Calculated properties

r²SCAN predicts that Sr$_2$IrIn$_2$ (space group No. 12) has a ρλ along the worst axis of 55.3 ×10⁻¹⁶ Ω m². r²SCAN predicts that Zr$_5$Zn$_2$Sb (space group No. 140) has a ρλ along the worst axis of 32.3 ×10⁻¹⁶ Ω m² and a transport spin polarization of 26 %. r²SCAN gives Ba$_2$Ca$_3$Si$_7$ (space group No. 189) a ρλ along the worst axis of 200 ×10⁻¹⁶ Ω m². r²SCAN predicts that HfZrTa$_2$Sn$_2$ (space group No. 107) has a ρλ along the worst axis of 19.3 ×10⁻¹⁶ Ω m². r²SCAN gives YScAl$_2$ (space group No. 123) a ρλ along the worst axis of 21.8 ×10⁻¹⁶ Ω m². r²SCAN gives Sr3Ag8In3 (space group Immm) a ρλ along the worst axis of 19.4 ×10⁻¹⁶ Ω m². r²SCAN predicts that Y$_3$Co$_7$Al$_2$ (space group No. 166) has a ρλ along the worst axis of 30.2 ×10⁻¹⁶ Ω m². r²SCAN predicts that Sc$_4$Ir$_3$Al$_{16}$ (space group No. 123) has a ρλ along the worst axis of 54.2 ×10⁻¹⁶ Ω m². r²SCAN predicts that Sc4Pd2Cu (space group R-3m) has a ρλ along the worst axis of 16.1 ×10⁻¹⁶ Ω m². r²SCAN gives SrAg$_4$Ga$_2$ (space group No. 136) a ρλ along the worst axis of 16.7 ×10⁻¹⁶ Ω m². r2SCAN+rVV10 predicts that Ba$_6$GaI$_5$ (space group No. 12) has a ρλ along the worst axis of 47.3 ×10⁻¹⁶ Ω m². r²SCAN predicts that Ba$_4$AlGe$_3$ (space group No. 25) has a ρλ along the worst axis of 481 ×10⁻¹⁶ Ω m² and a transport spin polarization of 1 %. r2SCAN+rVV10 gives Ca$_5$Zn$_2$Bi$_5$ (space group No. 12) a ρλ along the worst axis of 77.5 ×10⁻¹⁶ Ω m². r²SCAN predicts that LaPdZn$_3$ (space group No. 63) has a ρλ along the worst axis of 37.9 ×10⁻¹⁶ Ω m². r²SCAN gives La$_2$FeSi$_2$ (space group No. 12) a ρλ along the worst axis of 80.5 ×10⁻¹⁶ Ω m². r²SCAN predicts that Rh$_2$Cu (space group No. 164) has a ρλ along the worst axis of 6.73 ×10⁻¹⁶ Ω m².